{"formula": "Zn(OH)₂", "sg": "#4", "xc": "r²SCAN+rVV10", "theoretical density [g/cm³]": 3.94, "energy relative to the most stable decomposition products [meV/atom]": 29, "atomization energy per atom [eV per atom]": 3.69, "experiment": "Zn(OH)2 (P212121): density = 3.082 g/cm³"}
{"formula": "Sc₈Ru₅Si₃", "sg": "#221", "xc": "r²SCAN", "theoretical density [g/cm³]": 5.89, "atomization energy per atom [eV per atom]": 5.49, "Fermi-level density of states [per eV per atom]": 0.49}